Crystal  Space group  Case  Method  Remark  E_f [eV atom⁻¹]
Mg3Cr2Si  Fd-3m  -  DFT-PBE  -  0.1
Nb3AsP2  Imm2, orthorhombic  -  rSCAN  doubtful: it includes the strain energy of another functional's geometry  -1.0
CdHgTe2  P-6m2  started as P-6m2  PBE+D3(BJ)  doubtful: it relaxed to a cell whose proportions differ from the given one's by over 8%  -0.1
GdGa3O6  C2/m  -  DFT-PBE  -  -2.2
SnGe2  P3m1  -  DFT (LDA)  -  0.1
FeCo3Pt2  P3m1  -  DFT (LDA)  doubtful: it includes the strain energy of another functional's geometry  0.1
Sr2CaTa3O9  P4/mmm  -  DFT-PBE  doubtful: it includes the strain energy of another functional's geometry  -2.9
Sc2Ge2Se2S3  P3m1  -  rev-vdW-DF2  -  -1.2